PBEsol run on TiGeSiN4 (Cm), on the lattice of SnGeSiN4 finished: ⟨dNN⟩ = 1.884 Å, mean distance between the titanium site and the 6 closest atoms = 2.073 Å
PBEsol run on monoclinic Nb2TaRb3O9 (#8), with the lattice vectors of K3TaNb2O9 finished: ⟨dNN⟩ = 2.095 Å, mean distance between the rubidium site and the 12 closest atoms = 2.827 Å
PBE+D3(BJ) run on monoclinic PtTiS4 (#10), with the lattice vectors of TiPtSe4 finished: ⟨dNN⟩ = 2.433 Å, mean distance between the sulfur site and the 3 closest atoms = 2.450 Å
PBE run on rhombohedral ordered Ge0.2Si0.8 (#166), biaxially strained by -1.5% in the (0001) plane, cell otherwise fixed finished: ⟨dNN⟩ = 2.357 Å, d_min(Ge–first shell) = 2.375 Å, longest Ge–neighbour distance in the first coordination sphere = 2.411 Å
PBE run on InSc2BN4 (Cm), on the lattice of InGa2BN4 finished: ⟨dNN⟩ = 1.790 Å, mean distance between the scandium site and the 4 closest atoms = 2.035 Å
PBE run on rocksalt NbC, with the lattice vectors of NbN finished: ⟨dNN⟩ = 2.210 Å, mean distance between the carbon site and the 6 closest atoms = 2.210 Å
PBEsol run on Cu2GeTe3 (Imm2), +2% biaxial strain in the (100) plane, other dimensions held finished: ⟨dNN⟩ = 2.579 Å, d_min(Ge–first shell) = 2.655 Å, longest Ge–neighbour distance in the first coordination sphere = 2.733 Å
PBEsol run on PtSSe, two-dimensional structure, ε_biax = +0.8% in plane finished: ⟨dNN⟩ = 2.434 Å, thickness between the outermost atoms = 2.492 Å, d_min(Pt–first shell) = 2.412 Å, longest Pt–neighbour distance in the first coordination sphere = 2.479 Å
PBE run on Nb6PtPd (P4/mmm), on the lattice of W6PtPd finished: ⟨dNN⟩ = 2.814 Å, mean distance between the niobium site and the 12 closest atoms = 2.819 Å
PBE run on orthorhombic Zn4MgHf (#51), biaxially strained by +1.5% in the (001) plane, cell otherwise fixed finished: ⟨dNN⟩ = 2.729 Å, d_min(Hf–first shell) = 2.953 Å, longest Hf–neighbour distance in the first coordination sphere = 3.227 Å
PBEsol run on trigonal ordered Mg0.25Cd0.5Zn0.25O (#156), biaxially strained by -4.5% in the (0001) plane, cell otherwise fixed finished: ⟨dNN⟩ = 1.987 Å, d_min(O–first shell) = 1.892 Å, longest O–neighbour distance in the first coordination sphere = 2.135 Å
rev-vdW-DF2 run on monoclinic PbSnBr4 (#10), shear strain of +3.6% between the [010] and [001] directions finished: ⟨dNN⟩ = 3.015 Å, d_min(Pb–first shell) = 3.042 Å, longest Pb–neighbour distance in the first coordination sphere = 3.067 Å
LDA run on orthorhombic ordered Ge0.5Si0.5O2 (#65), with the lattice vectors of HfSiO4 finished: ⟨dNN⟩ = 1.888 Å, mean distance between the germanium site and the 6 closest atoms = 1.971 Å
PBEsol run on Ga3AlN4 (Pm), +4.5% shear strain between [010] and [001] finished: ⟨dNN⟩ = 1.915 Å, d_min(N–first shell) = 1.895 Å, longest N–neighbour distance in the first coordination sphere = 1.961 Å
PBE run on orthorhombic ordered Hf0.25Zr0.75Si (#25), with the lattice vectors of HfTi3Si4 finished: ⟨dNN⟩ = 2.628 Å, mean distance between the zirconium site and the 12 closest atoms = 2.827 Å
PBEsol run on B2 WMo (Pm-3m), -4.5% uniaxial strain along [111], other dimensions held finished: ⟨dNN⟩ = 2.600 Å, d_min(Mo–first shell) = 2.600 Å, longest Mo–neighbour distance in the first coordination sphere = 2.709 Å
PBEsol run on ScInSe3, two-dimensional structure finished: ⟨dNN⟩ = 2.656 Å, thickness between the outermost atoms = 6.301 Å, cell length a = 3.887 Å, unit-cell parameter b = 6.728 Å, avg. 1NN shell distance (Se site) = 2.749 Å
r2SCAN run on monoclinic ordered IrPdGe0.25Si1.75 (#6), shear strain of +3% between the [010] and [001] directions finished: ⟨dNN⟩ = 2.408 Å, d_min(Pd–first shell) = 2.410 Å, longest Pd–neighbour distance in the first coordination sphere = 3.038 Å
r2SCAN run on Y2Sc5N7 (R-3m), -2.25% biaxial strain in the (0001) plane, other dimensions held finished: ⟨dNN⟩ = 2.264 Å, d_min(N–first shell) = 2.249 Å, longest N–neighbour distance in the first coordination sphere = 2.349 Å
PBE run on cubic LiNaSiH6 (#216), +1% [111] uniaxial strain, lateral dimensions fixed finished: ⟨dNN⟩ = 1.742 Å, d_min(Li–first shell) = 1.929 Å, longest Li–neighbour distance in the first coordination sphere = 1.938 Å
PBE run on trigonal MgBaNa2PNO8 (#143), +3.6% [11-20] uniaxial strain, lateral dimensions fixed finished: ⟨dNN⟩ = 1.740 Å, d_min(N–first shell) = 1.319 Å, longest N–neighbour distance in the first coordination sphere = 1.456 Å
PBE run on hexagonal MoNi6Si6 (#191), biaxially strained by +2.4% in the (0001) plane, cell otherwise fixed finished: ⟨dNN⟩ = 2.394 Å, d_min(Ni–first shell) = 2.368 Å, longest Ni–neighbour distance in the first coordination sphere = 2.581 Å
LDA run on ZnO (Fm-3m), on the lattice of NiO finished: ⟨dNN⟩ = 2.024 Å, mean distance between the zinc site and the 6 closest atoms = 2.024 Å
PBEsol run on cubic Cr2MnO4 (#216), with the lattice vectors of MnAl2O4 finished: ⟨dNN⟩ = 1.945 Å, mean distance between the chromium site and the 6 closest atoms = 1.952 Å